Computed values

- (100) 180° DW in polar Pca21-phase HfO₂, with the tetragonal pattern kept and the polar layers shifted by half a cell, strained across the polar axis by 0% along a and -3% along b: HSE06 on r2SCAN+rVV10 geometries (remark: not checked against measurements) calculated bandgap energy (of a single domain, on the supercell's k-mesh) 6.06 eV, calculated bandgap energy (with the walls, on the supercell's k-mesh) 6.09 eV, ΔE_VBM relative to a single domain 0.00 eV, CBM shift with respect to the single domain 0.02 eV
- antipolar orthorhombic (Pbca) HfO2 with Yb on 18.8% of the cation sites and compensating vacancies on 4.69% of the O sites, stress-free, one quasi-random Hf26Yb6O61 cell: r2SCAN meta-GGA (remark: not checked against measurements; the antipolar phase is strongly distorted; 4f levels left out) calculated bandgap energy (counting any defect levels) 4.62 eV